Computed values

HSE06 gives a neutral Ge self-interstitial in rhombohedral Sn3Ge7Si6 [R3m] (48-atom cell) a theoretical gap between filled and empty levels of 0.000 eV.